Computed values

Task: estimate the HISS result for an amorphous Al₂O₃/bixbyite In₂O₃(001) heterostructure containing a near-interface C_O center with extra H (in the amorphous Al₂O₃, 0.4 Å away from interface 1) (remark: one site in one model; shallow levels aren't counted; the passivant doesn't stay bonded at the defect; a nearby site is lower; a lower state of another sort isn't counted; includes a wider rearrangement of the stack; its depth differs with its charge).
Answer: stable charge with the Fermi level at the VBM of bixbyite In2O3 7 e and stable charge with the Fermi level at the CBM of bixbyite In2O3 -1 e